Simulation summary

LiCrMoO4 (space group C2221) by r2SCAN+U -> formation energy from the elements -2.2 eV/atom
LiMnF4 (space group P21/c) by r²SCAN -> formation energy from the elements -3.0 eV/atom
SrY2Al2O7 (space group I4/mmm) by HSE06 -> calculated band gap E_g 5.5 eV
TiNb2Ru3As3 (space group Imm2) by r²SCAN -> crystallographic density D_x 8.15 g/cm³, energy relative to the most stable decomposition products 66 meV atom⁻¹, cohesive energy per atom 5.60 eV/atom, N(E_F) 0.66 per eV per atom
SbO2F (space group Pnma) by r2SCAN+rVV10 -> modulus of rigidity 35 GPa, tensile modulus 88 GPa
Ag3Co2F7 (space group P1) by r2SCAN+U -> crystallographic density D_x 6.12 g/cm³, energy relative to the most stable decomposition products 15 meV atom⁻¹
ilmenite-type TiSnO3 by r²SCAN -> cell volume per atom 16 Å³ per atom
Cs2Ni3In5 (space group R-3m) by r²SCAN -> cell volume per atom 36 Å³ per atom
SrMn4O8 (space group P-1) by r2SCAN+U -> largest atom-resolved magnetic moment 3.40 μB, saturation magnetization 1.04 T, energy gain of the FM state over the most stable alternative spin configuration 2 meV per magnetic atom
Er2Al3C4 (space group P63/mmc) by r²SCAN (remark: 4f moments left out; the magnetic order is undecided) -> net magnetic moment μ 0.0 μB per atom
Li5OCl3 (space group P63/mcm) by r²SCAN -> calculated band gap E_g 4.7 eV
SrCaAg2P2 (space group Pnnm) by HSE06 -> net magnetic moment μ 0.0 μB per atom
VN (space group P63/mmc), no spin by r²SCAN -> crystallographic density D_x 6.29 g/cm³, cohesive energy per atom 5.95 eV/atom, N(E_F) 0.54 per eV per atom [lab value: VN (B1 rock-salt, Fm-3m): density 6.04 g/cm³ (directly measured, not X-ray); VN (NaCl type, Fm-3m): cohesive energy 6.34 eV per atom]
LiCa2Ge (space group Fm-3m) by r²SCAN -> crystallographic density D_x 2.71 g/cm³, energy relative to the most stable decomposition products 94 meV atom⁻¹, cohesive energy per atom 2.85 eV/atom, N(E_F) 0.46 per eV per atom
AgWF8 (space group P21) by r2SCAN+U -> cell volume per atom 17 Å³ per atom
CaMn2F6 (space group C2/c) by r²SCAN -> formation energy from the elements -3.3 eV/atom
LiAcS2 (space group R-3m) by DD-r2SCANH with spin-orbit coupling -> difference between the lowest direct and fundamental band gaps (E_dir − E_g) in DD-r2SCANH 0.51 eV
cesium cyanide (space group R3m) by r2SCAN+rVV10 -> cell volume per atom 24 Å³ per atom
Li2LaSb2 (space group P-3m1), no spin by r²SCAN -> bulk modulus 35 GPa
Na2HoScO4 (space group R-3m) by optB86b-vdW -> formation energy from the elements -3.0 eV/atom
Cs2LiFeF6 (space group P-3m1) by HSE06 -> cell volume per atom 18 Å³ per atom
TcMn6Ir6 (space group P4/m) by r²SCAN -> crystallographic density D_x 14.80 g/cm³, energy relative to the most stable decomposition products 36 meV atom⁻¹, cohesive energy per atom 5.67 eV/atom, N(E_F) 0.47 per eV per atom
nickel orthotellurate (space group R3) by r2SCAN+U -> bulk modulus 182 GPa
LiMn2ScSe4 (space group P21/c) by r2SCAN+rVV10 -> crystallographic density D_x 4.98 g/cm³, energy relative to the most stable decomposition products 35 meV atom⁻¹, cohesive energy per atom 4.29 eV/atom